formula, symmetry, theory, result
BaIrInGe, P4/nmm, DFT-r2SCAN, electric field gradient V_zz at Ba -13.0 ×10²¹ V/m²; asymmetry parameter of the electric field gradient at Ba 0.00; magnitude of the Ba quadrupole coupling constant 74.2 MHz; max. NQR freq. (Ba) 37.1 MHz; electric field gradient V_zz at In 1.31 ×10²¹ V/m²; asymmetry parameter of the electric field gradient at In 0.00
rhombohedral Sc4Pd2CuGa, "R-3m, no. 166", DFT-r2SCAN, electric field gradient V_zz at Pd -0.62 ×10²¹ V/m²; asymmetry parameter of the electric field gradient at Pd 0.00; magnitude of the Pd quadrupole coupling constant 9.95 MHz; max. NQR freq. (Pd) 2.98 MHz; electric field gradient V_zz at Cu 0.02 ×10²¹ V/m²; electric field gradient V_zz at Ga -0.68 ×10²¹ V/m²
K2MnBr4Cl2, C2/m, r²SCAN+U+rVV10, electric field gradient V_zz at K -0.47 ×10²¹ V/m²; asymmetry parameter of the electric field gradient at K 0.18; magnitude of the K quadrupole coupling constant 0.687 MHz; max. NQR freq. (K) 0.345 MHz; electric field gradient V_zz at Mn -1.40 ×10²¹ V/m²; asymmetry parameter of the electric field gradient at Mn 0.02
hexagonal Y6Ga2Al, "P-62m, no. 189", DFT-r2SCAN, electric field gradient V_zz at Ga 5.22 ×10²¹ V/m²; asymmetry parameter of the electric field gradient at Ga 0.00; magnitude of the Ga quadrupole coupling constant 21.6 MHz; max. NQR freq. (Ga) 10.8 MHz; electric field gradient V_zz at Al -0.85 ×10²¹ V/m²; asymmetry parameter of the electric field gradient at Al 0.00